Computed values

* MgSnN2 (space group R3m), (11-20) slab, 8.4 Å thin film: DFT-PBE conduction band minimum below the vacuum level 4.48 eV